First-principles data

C substituting for Si at the Σ11 (113)[1-10] symmetric tilt grain boundary in fluorite NiSi2, substituting on the most compressed Si site, one solute atom per 0.72 nm²; r²SCAN (remark: not checked against measurements; the solute relaxes over 1 Å off that site); impurity segregation energy with respect to a substitutional lattice site in bulk NiSi2 (negative if bound): -0.40 eV